Computed values

[PET-OMat-S (machine-learned potential)] rhombohedral LiY3Pd2Mg2 intermetallic (space group R-3m, No. 166): shear modulus (Hill average) = 9.76 GPa, Young's modulus (Hill average) = 27.23 GPa, elastic constant C11 = 62.05 GPa, elastic constant C12 = 45.18 GPa, elastic constant C13 = 43.90 GPa, elastic constant C33 = 40.31 GPa
[SevenNet-l3i5 (machine-learned potential)] rhombohedral copper arsenide Cu5As (space group R32, No. 155): shear modulus (Hill average) = 24.22 GPa, Young's modulus (Hill average) = 68.46 GPa, elastic constant C11 = 160.1 GPa, elastic constant C12 = 118.1 GPa, elastic constant C13 = 112.0 GPa, elastic constant C33 = 178.2 GPa
[PET-OMAD-S (machine-learned potential)] rhombohedral hafnium titanium niobium nitride Hf2TiNbN4 (space group R3m, No. 160): shear modulus (Hill average) = 143.1 GPa, Young's modulus (Hill average) = 363.3 GPa, elastic constant C11 = 441.3 GPa, elastic constant C12 = 136.7 GPa, elastic constant C13 = 205.9 GPa, elastic constant C33 = 380.1 GPa
[MACE-MPA-0+D3(BJ) (machine-learned potential)] rhombohedral vanadium molybdenum oxide V2Mo2O11 (space group R-3m, No. 166): shear modulus (Hill average) = 28.38 GPa, Young's modulus (Hill average) = 70.66 GPa, elastic constant C11 = 144.2 GPa, elastic constant C12 = 49.60 GPa, elastic constant C13 = 21.02 GPa, elastic constant C33 = 39.01 GPa
[optB88-vdW] trigonal CdBrI (space group P3m1, No. 156): shear modulus (Hill average) = 8.92 GPa, Young's modulus (Hill average) = 23.24 GPa, elastic constant C11 = 43.62 GPa, elastic constant C12 = 18.01 GPa, elastic constant C13 = 10.61 GPa
[GFN1-xTB (tight binding)] Co4NiSi10 (space group Immm): shear modulus (Hill average) = 41.51 GPa, Young's modulus (Hill average) = 114.1 GPa
[PET-OMat-S (machine-learned potential)] triclinic indium gallium aluminum antimonide In2GaAlSb4 (space group P1, No. 1): shear modulus (Hill average) = 21.74 GPa, Young's modulus (Hill average) = 55.24 GPa, highest zone-centre vibration of the computed cell = 289.8 cm⁻¹, energy relative to the Pm order = 0.531 meV/atom
[SevenNet-0 (machine-learned potential)] K2TaVS6 (space group P4/mmm): shear modulus (Hill average) = 29.74 GPa, Young's modulus (Hill average) = 77.64 GPa, elastic constant C11 = 126.0 GPa, elastic constant C12 = 40.51 GPa, elastic constant C13 = 40.01 GPa, elastic constant C33 = 107.3 GPa
[PET-OMat-S (machine-learned potential)] Li2Cu2SnS4 (space group I-42m): shear modulus (Hill average) = 18.57 GPa, Young's modulus (Hill average) = 48.86 GPa, elastic constant C11 = 70.82 GPa, elastic constant C12 = 30.03 GPa, elastic constant C13 = 35.31 GPa, elastic constant C33 = 56.17 GPa
[PBEsol] cubic cesium strontium iodide CsSrI3 (space group Pm-3m, No. 221): shear modulus (Hill average) = 6.57 GPa, Young's modulus (Hill average) = 17.17 GPa, elastic constant C11 = 36.28 GPa, elastic constant C12 = 4.06 GPa, elastic constant C44 = 3.24 GPa
[PET-OMat-S (machine-learned potential)] trigonal yttrium scandium indium nitride YScInN3 (space group P3m1, No. 156): shear modulus (Hill average) = 91.63 GPa, Young's modulus (Hill average) = 231.3 GPa, elastic constant C11 = 315.8 GPa, elastic constant C12 = 99.36 GPa, elastic constant C13 = 80.85 GPa, elastic constant C33 = 306.1 GPa
[MACE-MPA-0 (machine-learned potential)] Mg2Zn3O5 (space group R3m): shear modulus (Hill average) = 44.25 GPa, Young's modulus (Hill average) = 118.8 GPa, elastic constant C11 = 191.8 GPa, elastic constant C12 = 107.0 GPa, elastic constant C13 = 80.19 GPa, elastic constant C33 = 210.3 GPa
[MACE-MPA-0 (machine-learned potential)] trigonal In2AlNAs2 (space group P3m1, No. 156): shear modulus (Hill average) = 26.85 GPa, Young's modulus (Hill average) = 71.62 GPa, elastic constant C11 = 116.1 GPa, elastic constant C12 = 49.87 GPa, elastic constant C13 = 46.51 GPa, elastic constant C33 = 129.4 GPa
[PET-OMat-S (machine-learned potential)] Ag2CoSn (space group P4/nmm): shear modulus (Hill average) = 24.49 GPa, Young's modulus (Hill average) = 67.56 GPa, elastic constant C11 = 137.0 GPa, elastic constant C12 = 75.76 GPa, elastic constant C13 = 82.68 GPa, elastic constant C33 = 96.84 GPa
[LDA] Sn (space group P63/mmc): shear modulus (Hill average) = 27.83 GPa, Young's modulus (Hill average) = 69.47 GPa, elastic constant C11 = 85.79 GPa, elastic constant C12 = 29.13 GPa, elastic constant C13 = 21.85 GPa, elastic constant C33 = 96.79 GPa [measured: Sn (I41/amd): shear modulus 17.2 GPa; Sn (tetragonal (white tin), I41/amd): Young's modulus 53 GPa]
[MACE-MPA-0 (machine-learned potential)] hexagonal Ti3Co3GeSi2 (space group P-6, No. 174): shear modulus (Hill average) = 75.16 GPa, Young's modulus (Hill average) = 198.8 GPa, elastic constant C11 = 264.7 GPa, elastic constant C12 = 121.7 GPa, elastic constant C13 = 165.9 GPa, elastic constant C33 = 243.9 GPa